First-principles data

| formula | space group | theory | result |
|---|---|---|---|
| ordered W₀.₅Mo₀.₅Se₃ | Amm2 | rVV10 | density 6.108 g/cc; avg. NN distance rNN 2.420 angstrom; unit cell dimension a 4.960 angstrom; lattice parameter b 4.875 angstrom; unit-cell edge length c 16.95 angstrom; mean first-shell distance ⟨R⟩ for the Se site 2.503 angstrom |
| intermetallic LiRuY₂ | Fm-3m | GGA-PBEsol | density 5.860 g/cc; avg. NN distance rNN 2.974 angstrom; unit cell dimension a 6.868 angstrom; average distance from the Y site to its 8 nearest neighbors 2.974 angstrom |